{"formula": "a-InGaZnO4 cooled at a rate of 270 × 10¹² K/s", "case": "Zn atom (bonded to 4 O at 1.92 to 2.02 Å), defect-free quenched configuration #8", "xc": "r2SCAN with semicore states", "remark": "such values missed their lab check; a learned potential made the glass", "nuclear quadrupole coupling constant C_Q of ⁶⁷Zn [MHz]": 17.0}